First-principles data

Ni$_2$Si (space group Pnma, No. 62), off-center B on the Ni site, Wyckoff 4c site of Ni, shortest interatomic distance 2.32 Å (to Si) / RPBE (remark: not checked against measurements) / formation energy relative to the most stable B site in the extreme Ni-rich limit, where a native defect has zero formation energy 2.75 eV / formation energy relative to the most stable B site in the extreme Si-rich limit, where a native defect has zero formation energy 0.08 eV / formation energy above that of the most favorable B site, for chemical potentials at the middle of their allowed range 1.21 eV
TiSi$_2$ (space group Cmcm, No. 63), boron replacing silicon ($\mathrm{B_{Si}}$), Si 4c site with nearest-neighbor Si at 2.38 Å / RPBE (remark: not checked against measurements) / formation energy relative to the most stable B site in the extreme Ti-rich limit, where a native defect has zero formation energy 0.00 eV / formation energy relative to the most stable B site in the extreme Si-rich limit, where a native defect has zero formation energy 0.00 eV / formation energy above that of the most favorable B site, for chemical potentials at the middle of their allowed range 0.00 eV
Mo3Si (space group Pm-3n), B on Si's site / RPBE (remark: not checked against measurements) / formation energy relative to the most stable B site in the extreme Mo-rich limit, where a native defect has zero formation energy 0.00 eV / formation energy relative to the most stable B site in the extreme Si-rich limit, where a native defect has zero formation energy 0.90 eV / formation energy above that of the most favorable B site, for chemical potentials at the middle of their allowed range 0.00 eV
NbSi$_2$ (space group P6$_2$22, No. 180), off-center B on the Nb site / r2SCAN (remark: not checked against measurements) / formation energy relative to the most stable B site in the extreme Nb-rich limit, where a native defect has zero formation energy 5.76 eV / formation energy relative to the most stable B site in the extreme Si-rich limit, where a native defect has zero formation energy 0.77 eV / formation energy above that of the most favorable B site, for chemical potentials at the middle of their allowed range 3.04 eV
Ir (space group Fm-3m), interstitial B / r2SCAN (remark: not checked against measurements) / site energy of B relative to its most favourable site, E$_f$ − E$_f$,min 0.00 eV
RhSi (space group Pnma, No. 62), off-center B on the Rh site / PBEsol (remark: not checked against measurements) / formation energy relative to the most stable B site in the extreme Rh-rich limit, where a native defect has zero formation energy 5.13 eV / formation energy relative to the most stable B site in the extreme Si-rich limit, where a native defect has zero formation energy 0.42 eV / formation energy above that of the most favorable B site, for chemical potentials at the middle of their allowed range 2.12 eV
NiSi (space group Pnma, No. 62), boron replacing silicon ($\mathrm{B_{Si}}$) / RPBE (remark: not checked against measurements) / formation energy relative to the most stable B site in the extreme Ni-rich limit, where a native defect has zero formation energy 0.00 eV / formation energy relative to the most stable B site in the extreme Si-rich limit, where a native defect has zero formation energy 1.15 eV / formation energy above that of the most favorable B site, for chemical potentials at the middle of their allowed range 0.00 eV
CuAl$_2$ (space group I4/mcm, No. 140), off-center B on the Al site / PBEsol (remark: not checked against measurements) / formation energy relative to the most stable B site in the extreme Cu-rich limit, where a native defect has zero formation energy 0.52 eV / formation energy relative to the most stable B site in the extreme Al-rich limit, where a native defect has zero formation energy 1.24 eV / formation energy above that of the most favorable B site, for chemical potentials at the middle of their allowed range 0.74 eV